Simulation summary

We ran r2SCAN on diffusion of the interstitial C along the coincidence interface of Al-terminated θ-CuAl2(001) with O-terminated α-quartz SiO2(0001) (matched at 3:5 surface cells, rotated by 15°, SiO2 strained by 3.5% and -0.4%) (remark: this method missed its lab check; an idealized interface; some host atoms leave their sites in the lowest form) and found that its E_segr vs the same defect in bulk CuAl₂ (<0 = bound) is -1.11 eV.
We ran RPBE on diffusion of the interstitial B along the Σ5 (310)[001] symmetric tilt grain boundary in θ-CuAl2 (remark: not checked against measurements; some host atoms leave their sites in the lowest form) and found that its E_segr vs the same defect in bulk CuAl₂ (<0 = bound) is -0.27 eV.